| formula | symmetry | functional | remark | magnetic moment per atom [μ_B/atom] |
|---|---|---|---|---|
| MnZrSe3 | P-1 | r2SCAN+rVV10 | - | 0.00 |
| HfNi4As4 | I4/mmm | r2SCAN+rVV10 | the magnetic order is undecided | 0.00 |
| AlPO4 | P2221 | r²SCAN | - | 0.00 |
| Au2(O2)F6 | I41/a | r2SCAN+rVV10 | the magnetic order is undecided | 0.10 |
| AuTaWTe5 | P-1 | r2SCAN+rVV10 | - | 0.00 |
| Cd3SnP2S2 | P4/mmm | r2SCAN+rVV10 | - | 0.00 |
| Mn4Fe2GaGe | Amm2 | r²SCAN | - | 2.16 |
| SrCo2NbN3 | P4/nmm | r²SCAN | the magnetic order is undecided | 0.36 |